{"formula": "CuAl2", "sg": "I4/mcm", "case": "0.2 at.% excess Al", "xc": "RPBE + transition-state theory with r²SCAN vibrations", "remark": "the same calculation in r2SCAN missed its lab check on diffusion in compounds; a lower path may exist", "activation energy for net-transport (non-tracer) diffusion of Al in the basal plane at 300 °C [eV]": 1.82, "base-10 logarithm of the in-plane (basal) diffusion coefficient of Al for net transport rather than tracer motion, in cm²/s, at 100 °C": -24.7, "base-10 logarithm of the in-plane (basal) diffusion coefficient of Al for net transport rather than tracer motion, in cm²/s, at 300 °C": -16.2, "base-10 logarithm of the in-plane (basal) diffusion coefficient of Al for net transport rather than tracer motion, in cm²/s, at 400 °C": -13.8}
{"formula": "N_Al in RuAl(110) (top surface layer, Al/Ru-terminated)", "case": "N relaxes off the site", "xc": "r²SCAN+rVV10 on rescaled rev-vdW-DF2 geometries", "remark": "the same calculation in rev-vdW-DF2 missed its lab check on pure metals; the slab may have a lower magnetic state; metastable, as the impurity lies lower away from the site", "substitution energy E_sub with NH3 gas minus 3/2 H2 as the N reservoir and solid Al as the Al reservoir [eV]": 3.44, "E_seg (vs. equivalent site 4.2 Å deep, negative when this site is preferred) [eV]": -1.39}
{"formula": "an O vacancy near the interface of amorphous Al2O3 on amorphous InGa3Zn2O8", "case": "1.1 Å into the amorphous InGa3Zn2O8 from interface 1", "xc": "DFT-HSE06", "remark": "one site in one model; one charge is only metastable; the glass itself may hold the carrier; a lower structure may be missing; this method missed its lab check", "defect level (+2/0) above EV of a-InGa3Zn2O8 [eV]": 3.54}
{"formula": "AlHCl(ads) → AlH(ads) + Cl(ads) on the Ru(0001) surface", "xc": "optB88-vdW//rev-vdW-DF2", "remark": "this method puts whole depositions too far uphill", "reaction energy E_rxn, non-interacting separate adsorbates [eV]": 0.31}
{"formula": "gaseous TaF5(NMe3)", "case": "name: pentafluoro(trimethylamine)tantalum", "xc": "ωB97X-D3(BJ)", "widest F–Ta–N angle [°]": 176}
{"formula": "F-modified H-Si(111) (originally one H on each top Si, 2.6 F/nm² in place of H)", "case": "recoil ejection of F from the surface, kick along the outward normal to the F atom, which has 1 F-Si bond to the surface and is outermost, 1.15 nm² cell at 0 K, one trajectory after a recoil of 6.659 eV", "xc": "r²SCAN molecular dynamics", "force pulling the F atom back toward the surface at 6.87 fs [eV/Å]": 3.96, "force pulling the F atom back toward the surface at 15.18 fs [eV/Å]": 2.95, "force pulling the F atom back toward the surface at 24.18 fs [eV/Å]": 2.13, "force pulling the F atom back toward the surface at 36.18 fs [eV/Å]": 1.02, "force pulling the F atom back toward the surface at 51.18 fs [eV/Å]": 0.42, "force pulling the F atom back toward the surface at 67.68 fs [eV/Å]": 0.26}
{"formula": "a-In–Ga–Zn–O with cation ratio In:Ga:Zn = 3:1:2", "case": "O atom (of those within 4 Å) whose 1s level changes most at an O vacancy (charge 0)", "xc": "r²SCAN with a full core hole", "remark": "such values missed their lab check; a learned potential made the glass; some sites may ionize in a larger cell; some sites include a lasting rearrangement of the glass", "centre of gravity of the oxygen K-edge X-ray absorption from 528 to 548 eV, with 1 eV broadening and the energy scale set by the measured ZnO peak, largest of 14 site values [eV]": 539.02, "site-to-site variation (1σ) in the O K-edge XAS centroid energy across 14 sites [eV]": 0.24, "site-averaged O K-edge onset shift ΔE_onset (14 sites, relative to the same atom in the defect-free cell) [eV]": -0.23, "defect-induced shift of the O K-edge XAS onset for the same atom (lowest of 14 sites) [eV]": -0.72, "O K-edge XANES onset shift vs. the same atom without the defect (max of 14 sites) [eV]": 0.12, "spread (1 s.d.) of the X-ray absorption onset shift at the oxygen K edge among 14 sites [eV]": 0.23}
{"formula": "interstitial N at the Σ7 (321)[-111] symmetric tilt grain boundary in CsCl-type NiAl", "case": "1.09 solute atoms per nm²", "xc": "DFT-r2SCAN", "minimum N-Al internuclear distance [Å]": 1.94, "minimum N-Ni internuclear distance [Å]": 1.98, "Bader partial charge on the N solute [e]": -2.31, "GB expansion along the plane normal, referenced to the clean GB [Å]": 0.06}
{"formula": "homogeneous gas reaction in which SiH(CH3)3 and BH3 swap ligands to yield SiH2(CH3)2 and BH2CH3", "xc": "CCSD(T)//ωB97X-D3(BJ)", "remark": "not checked against measurements", "enthalpy of activation at 298 K (singlet pathway, from separated reactants) [kJ mol⁻¹]": 55.5}
{"formula": "free-standing (111) slab of monoclinic (P21/c) ZrO2 with 5 cation layers", "case": "with 1 H2O taken up on each face per 49 Å² cell", "xc": "r²SCAN+rVV10", "remark": "not checked against measurements", "layer-averaged cation Bader charge (cation layer 1 from the surface, mean of top and bottom) [e]": 2.65, "layer-averaged cation Bader charge (cation layer 2 from the surface, mean of top and bottom) [e]": 2.67, "layer-averaged cation Bader charge (cation layer 3 from the surface, mean of top and bottom) [e]": 2.67}
{"formula": "one bismuth atom on an unsupported 1H-WSe2 monolayer with two neighbouring columns of selenium removed", "xc": "rev-vdW-DF2 on r²SCAN+rVV10 geometries", "remark": "not checked against measurements; leaving the opening costs more", "Eb for penetration through the sheet, from the landing site [eV]": 2.43}
{"formula": "a-InGaZnO4 at a low density of 5.24 g/cm³", "case": "O atom (of a hydroxyl; neighbours Zn at 2.12 Å (which has 4 O), In at 2.25 Å (5 O), In at 2.40 Å (6 O); H at 0.970 Å; 0.97 Å from the defect) at interstitial H (charge +1; as a hydroxyl; nearest metals In at 2.8 Å, Zn at 2.9 Å, In at 3.0 Å, Zn at 3.0 Å and In at 3.1 Å)", "xc": "r²SCAN with a full core hole", "remark": "such values missed their lab check; a learned potential made the glass; includes a lasting rearrangement of the glass", "E_onset(with defect) − E_onset(without defect) for the same atom's O K-edge absorption [eV]": 1.95, "O K-edge NEXAFS centroid shift referenced to the same atom without the defect [eV]": 0.63}
{"formula": "a 4-atom Ru cluster on monolayer MoSe2", "case": "lowest form found, unreacted with the surface", "xc": "rev-vdW-DF2", "remark": "the same calculation in r2SCAN+rVV10 missed its lab check; rests on an intact structure that is metastable against reacting with the surface", "fragmentation energy, N → 2 + 2 atoms, both fragments adsorbed [eV]": 4.20}
{"formula": "a-In–Ga–Zn–O with cation ratio In:Ga:Zn = 1:1:2", "case": "Zn atom (bonded to 5 O at 1.98 to 2.29 Å), defect-free, quenched sample 1", "xc": "HSE06 on r²SCAN geometries", "remark": "such values missed their lab check; a learned potential made the glass; the sign means little, as η is near 1", "⁶⁷Zn quadrupole coupling constant (C_Q) [MHz]": -18.7}
{"formula": "the aqueous cleavage of the Si-N bond of Si(OH)3-NHSiH3 (a cluster model of silicon nitride) by H3PO4 with H3O⁺", "case": "3 further explicit waters, etchant at 1 mol/L, its parts already together, associative path", "xc": "r²SCAN-D4/SMD//B3LYP-D4", "remark": "this method missed its lab check; the change with temperature is unreliable; ωB97M-V's Si-N barriers are far below those from measured etch rates", "decadic logarithm of the Eyring–Polanyi rate per bond in s⁻¹ at 80 °C with the pre-formed etchant complex at 1 mol dm⁻³": 7.3, "decadic logarithm of the Eyring–Polanyi rate per bond in s⁻¹ at 160 °C with the pre-formed etchant complex at 1 mol dm⁻³": 6.3}
{"formula": "boron–yttrium neutral-atom pair in isolation", "case": "lowest electronic state found, relative to the separate atoms", "xc": "scalar-relativistic LDA", "remark": "not checked against measurements", "two-body interaction energy at 0.9 Å separation [eV]": 59.53, "two-body interaction energy at 1 Å separation [eV]": 35.43, "two-body interaction energy at 1.1 Å separation [eV]": 20.84, "two-body interaction energy at 1.2 Å separation [eV]": 12.15, "two-body interaction energy at 1.3 Å separation [eV]": 6.926, "two-body interaction energy at 1.4 Å separation [eV]": 3.607}
{"formula": "amorphous oxide of Ga and Zn in the atomic ratio 1:2", "case": "Zn atom (neighbours O at 1.94, 1.95, 1.98 and 2.04 Å; nearest metal Zn at 2.76 Å; 2.41 Å from the defect) at interstitial H (charge 0; as H on metal; nearest metals Zn at 1.8 Å, Zn at 2.3 Å, Zn at 2.4 Å, Ga at 2.7 Å and Ga at 2.8 Å)", "xc": "DFT-r2SCAN", "remark": "a learned potential made the glass; the structure isn't a minimum in HSE06; this form is never the stable one in HSE06", "atomic s spin population ρs in the PAW sphere [electrons]": -0.002, "np↑ − np↓ within the atomic PAW sphere [electrons]": -0.002, "d contribution to the atomic spin moment inside the PAW sphere [electrons]": 0.007}
{"formula": "L12 ScGa3", "sg": "Pm-3m", "xc": "DFT-PBEsol", "remark": "not checked against measurements", "Drude plasma frequency squared, (ħω_p,D)² [eV²]": 49.2}
{"formula": "La substituting for Zr paired with an O vacancy at the 180° domain wall on (010) in polar orthorhombic (Pca2₁) ZrO2", "case": "with the tetragonal pattern reversed and the polar layers in register, which is locally Pbca, charge +1, defect at (0, 0, 0) and (-0.25, -0.25, -0.25) of the non-polar parent's cell, 3-fold O site, one defect per 54 Å² of wall, wall moving with oxygen crossing the cation plane", "xc": "LDA on r²SCAN+rVV10 geometries", "remark": "not checked against measurements", "domain-wall propagation barrier in the absence of the defect, at equal wall area [eV]": 0.690}
{"formula": "cation-codoped polar orthorhombic ZrO2 containing Sr (6.25% of cation sites) and Mo (6.25% of cation sites)", "case": "stress-free, one quasi-random Zr28Sr2Mo2O64 cell", "xc": "DFT (LDA)", "remark": "not checked against measurements; uncertain, as one strain is very soft", "Hill bulk modulus, BH [GPa]": 201, "polycrystalline shear modulus in the Hill approximation [GPa]": 95}
{"formula": "vacancy-compensated Ca-doped Pca2₁ ZrO2, Ca on 3.12% of cation sites and vacancies on 1.56% of O sites", "case": "(001) film at -1% biaxial strain, one quasi-random Zr31CaO63 cell, uniform polarization reversal with oxygen crossing the cation planes, through Pbcm", "xc": "HSE06 on r²SCAN+rVV10 geometries", "calculated energy gap (at the transition state) [eV]": 4.81}
{"formula": "oxygen vacancy near the a-Al2O3/a-In3GaZn2O8 interface", "case": "0.6 Å into the amorphous In3GaZn2O8 from interface 2", "xc": "DFT-HSE06", "remark": "one site in one model; one charge is only metastable; the glass itself may hold the carrier; this method missed its lab check", "defect level (+1/0) above EV of a-In3GaZn2O8 [eV]": 2.29}
{"formula": "gaseous ScOCl", "case": "name: chlorooxoscandium", "xc": "B2GP-PLYP-D3(BJ)//ωB97X-D3(BJ)", "remark": "not checked against measurements", "first vertical ionization energy [eV]": 10.51, "IE_ad [eV]": 9.82, "VEA [eV]": 1.24, "EA_ad [eV]": 1.37, "anion vertical electron detachment energy (VEDE) [eV]": 1.40}
{"formula": "gas-phase dissociative ionization e⁻ + iPrNH2 → CH3CH(CH2)NH2⁺ (rearranged) + H + 2 e⁻", "case": "parent molecule: isopropylamine", "xc": "CCSD(T)//ωB97X-D3(BJ)", "thermochemical threshold at 0 K [eV]": 9.14}
{"formula": "the gas-phase reaction CF → C + F", "xc": "a collision-limit estimate on CCSD(T)//PBE0-D3(BJ)", "remark": "not checked against measurements", "maximum possible log10 k∞ at 200 °C, k∞ in s⁻¹": -43.9, "maximum possible log10 k∞ at 300 °C, k∞ in s⁻¹": -33.5, "maximum possible log10 k∞ at 400 °C, k∞ in s⁻¹": -26.2}
{"formula": "gaseous AlBr3(PMe3)", "case": "name: tribromo(trimethylphosphine)aluminium", "xc": "binary-encounter-Bethe (BEB) theory on Hartree-Fock orbitals with an ωB97M-V threshold", "remark": "not checked against measurements", "total electron ionization cross section at 10 eV [Å²]": 0.128, "total electron ionization cross section at 12 eV [Å²]": 1.44, "total electron ionization cross section at 15 eV [Å²]": 5.01, "total electron ionization cross section at 20 eV [Å²]": 11.3, "total electron ionization cross section at 30 eV [Å²]": 19.6, "total electron ionization cross section at 50 eV [Å²]": 25.5}
{"formula": "amorphous HfO2 with 6.7 OH/nm², functionalized by O-H* + MoO2Cl2 → O-MoO2Cl* + HCl", "case": "H2 adsorbed, 1.19 nm² cell", "xc": "rev-vdW-DF2//r²SCAN+rVV10", "remark": "not checked against measurements; one patch of a glass that a learned potential made", "energy of molecular adsorption, with negative values meaning bound [eV]": -0.09}
{"formula": "Dy2O3", "sg": "Ia-3", "case": "W on Dy's site, on the 8a site with 6 O neighbours at a mean 2.28 Å", "xc": "DFT-r2SCAN", "net atomic charge of W from Bader analysis, defect charge state +3 [e]": 3.17, "net atomic charge of W from Bader analysis, defect charge state +2 [e]": 2.80, "net atomic charge of W from Bader analysis, defect charge state +1 [e]": 2.39, "net atomic charge of W from Bader analysis, defect charge state 0 [e]": 1.94, "net atomic charge of W from Bader analysis, defect charge state -1 [e]": 1.55}
{"formula": "transition state in the aqueous oxidation of the Si-Si bond of SiH2(SiH3)-SiH3 (a cluster model of silicon) by H2O2 with HF", "case": "3 further explicit waters, etchant at 1 mol/L, its parts already together, one-step oxidation; at this point: 2 Si-O bonds form, Si-Si breaks, O-O breaks and 2 H transfers", "xc": "ωB97M-V/SMD//B3LYP-D4", "Wiberg bond order (WBO) of the silicon–silicon bond to the leaving group": 0.73, "central Si atomic charge (IAO) [e]": 0.17, "IAO atomic charge on the departing Si atom [e]": 0.63, "Wiberg bond index of the forming Si–O bond": 0.16}
{"formula": "gas-phase reaction AlMe2Ph → AlMe2 + Ph", "xc": "CCSD(T)//PBE0-D3(BJ)", "remark": "not checked against measurements", "bond-breaking enthalpy at 298 K [kJ mol⁻¹]": 394.1}
{"formula": "substrate-free Hf0.5Zr0.5O2 film with a thickness of 8 cation layers, cut parallel to the (001) plane of the polar Pca21 crystal", "case": "polar axis c, Hf and Zr in alternate planes, with 1 × (OH⁻ added on the positive face and H⁺ added on the negative face) per 26 Å² cell", "xc": "r²SCAN+rVV10", "remark": "not checked against measurements", "E_surf (mean of both faces, relative to the crystal and free H2O at 0 K) [J m⁻²]": 1.48, "excess energy over the bulk monoclinic (P21/c) polymorph and free H2O molecules at 0 K [meV per cation]": 343.7, "energy of the parent bulk crystal relative to the bulk monoclinic (P21/c) phase [meV per cation]": 39.3}
{"formula": "aqueous cleavage of the Al-O bond of Al(OH)2(H2O)-OSi(OH)3 (a cluster model of a silicate of Al) by HF2⁻ with NH4⁺", "case": "3 further explicit waters, etchant at 1 mol/L, its parts already together, a path on which the metal first binds the new group", "xc": "r²SCAN-D4/SMD//B3LYP-D4", "remark": "this method missed its lab check; includes the metal's uptake of water; the metal may hold too few waters; forms with a further bridge, which can be much lower, were left out", "G(reactant complex) − G(separated reactants) at 25 °C [kJ mol⁻¹]": -32.5, "Gibbs free energy of the first transition state (Al-F bond formation and H transfer) relative to the separated reactants at 25 °C [kJ mol⁻¹]": -11.5, "ΔG(INT1) at 25 °C relative to separated reactants (scissile bond intact, incoming non-water ligand coordinated to the metal) [kJ mol⁻¹]": -60.6, "ΔG‡(TS2) with respect to the separated reactants for Al–F bond formation at 25 °C [kJ mol⁻¹]": -37.0, "G(INT2) − G(separated reactants) at 25 °C (bond intact, new non-aqua ligand on the metal) [kJ mol⁻¹]": -91.0, "Gibbs free energy of TS3 (H transfer) relative to the separated reactants at 25 °C [kJ mol⁻¹]": -44.9}